DFT results

Al8Au4LaSi in No. 99
functional: r2SCAN
Au–Si nearest-neighbor distance: 2.46 angstrom
Au–Al nearest-neighbor distance: 2.56 angstrom
La–Si nearest-neighbor distance: 3.21 angstrom

PdCuCsF5 in No. 74
functional: r2SCAN+U
Cu–F nearest-neighbor distance: 1.94 angstrom
Pd–F nearest-neighbor distance: 1.97 angstrom
Cs–F nearest-neighbor distance: 2.91 angstrom

CrCuNaTe3 in No. 11
functional: r2SCAN+rVV10
Cu–Te nearest-neighbor distance: 2.58 angstrom
Cr–Te nearest-neighbor distance: 2.73 angstrom
Na–Te nearest-neighbor distance: 3.23 angstrom

LaNi6As4 in P-6m2
functional: r2SCAN
Ni–As nearest-neighbor distance: 2.37 angstrom
La–As nearest-neighbor distance: 2.98 angstrom

InCoCsF6 in No. 74
functional: r2SCAN+U
Co–F nearest-neighbor distance: 1.98 angstrom
In–F nearest-neighbor distance: 2.06 angstrom
Cs–F nearest-neighbor distance: 3.07 angstrom

Zr6MnLi2Cl15 in No. 139
functional: r2SCAN
Mn–Zr nearest-neighbor distance: 2.40 angstrom
Li–Cl nearest-neighbor distance: 2.56 angstrom
Zr–Cl nearest-neighbor distance: 2.56 angstrom

C12H36Cl3CrO6S6 in No. 148
functional: r2SCAN+rVV10
H–C nearest-neighbor distance: 1.09 angstrom
O–S nearest-neighbor distance: 1.55 angstrom
Cr–O nearest-neighbor distance: 1.98 angstrom
H–Cl nearest-neighbor distance: 2.50 angstrom

Y4PtTe3 in Cmmm
functional: r2SCAN+rVV10
Y–Pt nearest-neighbor distance: 2.81 angstrom
Y–Te nearest-neighbor distance: 3.05 angstrom

ZrHf5N6 in No. 12
functional: r2SCAN
Hf–N nearest-neighbor distance: 2.23 angstrom
Zr–N nearest-neighbor distance: 2.31 angstrom

GaPt5Y2 in No. 107
functional: r2SCAN
Pt–Ga nearest-neighbor distance: 2.53 angstrom
nearest-neighbour Pt–Pt distance: 2.81 angstrom
Y–Pt nearest-neighbor distance: 2.90 angstrom

CaCd4 in Immm
functional: r2SCAN
nearest-neighbour Cd–Cd distance: 2.82 angstrom
Ca–Cd nearest-neighbor distance: 3.34 angstrom

PuN3O6 in No. 160
functional: r2SCAN+U
N–O nearest-neighbor distance: 1.24 angstrom
Pu–O nearest-neighbor distance: 2.48 angstrom

silver (Ag) in No. 191
functional: r2SCAN
nearest-neighbour Ag–Ag distance: 2.70 angstrom

VTlKCl4 in No. 107
functional: r2SCAN+U+rVV10
V–Cl nearest-neighbor distance: 2.45 angstrom
Tl–Cl nearest-neighbor distance: 3.08 angstrom
K–Cl nearest-neighbor distance: 3.09 angstrom

NiTeO4 in No. 10
functional: r2SCAN+U+rVV10
Te–O nearest-neighbor distance: 1.87 angstrom
Ni–O nearest-neighbor distance: 2.04 angstrom

Al3Rh4Ti in No. 123
functional: r2SCAN
Rh–Al nearest-neighbor distance: 2.59 angstrom
Ti–Rh nearest-neighbor distance: 2.62 angstrom